Calculated properties

[PBEsol on HSE06 geometries] aluminium nitride (AlN), Pd_Al, charge +1, spin 1, about C3v symmetry, nucleus: Al with 4 N at 1.87 to 1.91 Å, 3.02 Å from the atom with the most spin, mean of 3 alike (remark: the isotropic part lacks core polarization): isotropic hyperfine parameter a for ²⁷Al = -3.87 MHz, ²⁷Al dipolar hyperfine coupling b (A∥ = a_iso + 2b) = 0.33 MHz
[r2SCAN+rVV10] a Ge dangling bond (backed by two Ge and one Si) near the interface of SiO2 on relaxed Si0.25Ge0.75(001), 0.5 Å into the Si0.25Ge0.75 from interface 2, total charge 0, reaction: Ge• + HCl → Ge-Cl + H (remark: one path at one site in one model; the released atom ends up bonded, not free; the climb out of an intermediate well exceeds this barrier; more than one step, with one saddle converged; the reactants have a lower arrangement; not checked against measurements): forward reaction barrier = 0.15 eV